DFT results

Crystal & Case & Theory & Remark & Result \\
\hline
aqueous-phase substitution reaction [Au(H$_2$O)$_2$]⁺ + C$_3$H$_4$N$_2$ → [Au(C$_3$H$_4$N$_2$)(H$_2$O)]⁺ + H$_2$O & ligand, in any protonation state: imidazole & LC-ωPBE-D3(BJ)/SMD//B3LYP-D4 with no outer waters & the same calculation in ωB97M-V/SMD missed its lab check; the method's mean absolute error on like measurements is 8.8 log units & log K for binding at 25 °C 14.7 \\
solution-phase equilibrium C$_2$H$_3$O$_2$⁻ + [Ba(H$_2$O)$_9$]²⁺ ⇌ [Ba(C$_2$H$_3$O$_2$)(H$_2$O)$_7$]⁺ + 2 H$_2$O (solvent: water) & ligand, in any protonation state: acetate & ωB97M-V/C-PCM//B3LYP-D4 with no outer waters & the same calculation in ωB97M-V/SMD missed its lab check & log K for binding at 25 °C 6.2 \\
solution-phase equilibrium C$_3$H$_3$N$_2$⁻ + [Cu(H$_2$O)$_6$]²⁺ ⇌ [Cu(C$_3$H$_4$N$_2$)(OH)(H$_2$O)$_3$]⁺ + 2 H$_2$O (solvent: water) & ligand, in any protonation state: pyrazole & PBE0-D3(BJ)/SMD//B3LYP-D4 with 12 explicit outer waters & the same calculation in ωB97M-V/SMD missed its lab check; the method's mean absolute error on like measurements is 2.2 log units & log K for binding at 25 °C 13.4 \\
Br⁻ binding to [Ga(H$_2$O)$_6$]³⁺ in water to give [GaBr(H$_2$O)$_5$]²⁺ and H$_2$O & - & ωB97M-V/SMD//B3LYP-D4 with 12 explicit outer waters & this method missed its lab check; the method's mean absolute error on like measurements is 1.8 log units & log K for binding at 25 °C -2.6; Δ$_r$G° at 25 °C 14.9 kJ/mol \\
reaction [VOF(H$_2$O)$_4$]⁺ + F⁻ ⇌ [VOF$_2$(H$_2$O)$_3$] + H$_2$O in aqueous solution & - & r²SCAN-D4/SMD//B3LYP-D4 with no outer waters & the same calculation in ωB97M-V/SMD missed its lab check; the method's mean absolute error on like measurements is 8.8 log units & log K for binding at 25 °C 20.3 \\
solution-phase equilibrium C$_2$H$_3$N$_4$⁻ + [Cu(H$_2$O)$_6$]²⁺ ⇌ [Cu(C$_2$H$_4$N$_4$)(OH)(H$_2$O)$_3$]⁺ + 2 H$_2$O (solvent: water) & ligand, in any protonation state: 3-amino-1,2,4-triazole & PBE0-D3(BJ)/SMD//B3LYP-D4 with no outer waters & the same calculation in ωB97M-V/SMD missed its lab check; the method's mean absolute error on like measurements is 8.8 log units & log K for binding at 25 °C 18.1 \\
substitution of C$_2$H$_3$N$_4$⁻ for H$_2$O in aqueous [In(H$_2$O)$_6$]³⁺ to form [In(C$_2$H$_4$N$_4$)(OH)(H$_2$O)$_4$]²⁺ & ligand, in any protonation state: 3-amino-1,2,4-triazole & PBE0-D3(BJ)/SMD//B3LYP-D4 with 12 explicit outer waters & the same calculation in ωB97M-V/SMD missed its lab check; the method's mean absolute error on like measurements is 2.2 log units & log K for binding at 25 °C 11.8 \\
[Co(H$_2$O)$_6$]²⁺(aq) + NH$_3$(aq) ⇌ [Co(NH$_3$)(H$_2$O)$_5$]²⁺(aq) + H$_2$O & - & r²SCAN-D4/SMD//B3LYP-D4 with 12 explicit outer waters & the same calculation in ωB97M-V/SMD missed its lab check; the method's mean absolute error on like measurements is 1.9 log units & log K for binding at 25 °C 5.1 \\
ligand substitution in aqueous medium according to [Pb(HO$_2$)(H$_2$O)$_4$]⁺ + HO$_2$⁻ → [Pb(HO$_2$)(H$_2$O$_2$)(OH)] + 3 H$_2$O & ligand, in any protonation state: peroxide & ωB97M-V/C-PCM//B3LYP-D4 with no outer waters & the same calculation in ωB97M-V/SMD missed its lab check & log K for binding at 25 °C 15.4 \\
reaction [TiF$_4$(H$_2$O)$_2$]⁻ + F⁻ ⇌ [TiF$_5$(H$_2$O)]²⁻ + H$_2$O in aqueous solution & - & r²SCAN-D4/SMD//B3LYP-D4 with 12 explicit outer waters & the same calculation in ωB97M-V/SMD missed its lab check; the method's mean absolute error on like measurements is 1.9 log units & log K for binding at 25 °C -2.1 \\
aqueous complexation equilibrium Cu(C$_3$H$_4$N$_2$)(H$_2$O)$_3$⁺ + C$_3$H$_4$N$_2$ = Cu(C$_3$H$_4$N$_2$)$_2$⁺ + 3 H$_2$O & ligand, in any protonation state: pyrazole & DLPNO-CCSD(T)/CBS//B3LYP-D4 plus ωB97M-V/SMD solvation with no outer waters & the same calculation in ωB97M-V/SMD missed its lab check; the method's mean absolute error on like measurements is 9.5 log units & log K for binding at 25 °C 9.1 \\
aqueous equilibrium [Ag(NH3)3]⁺ + NH3 ⇌ [Ag(NH3)4]⁺ & - & ωB97M-V/SMD//B3LYP-D4 with 12 explicit outer waters & this method missed its lab check; the method's mean absolute error on like measurements is 1.8 log units; a species often fell apart among outer waters & log K for binding at 25 °C 0.3; Δ$_r$G° at 25 °C -1.7 kJ/mol \\